Calculated properties

Formula & System & Method & Average distance between the defect N atom and 3 neighboring Zn atoms [angstrom] \\
\hline
ZnO & N-on-O substitution neighboring an In-on-Zn substitution, 0 charge state, C_3v configuration & HSE06 at r2SCAN's lattice & 1.930 \\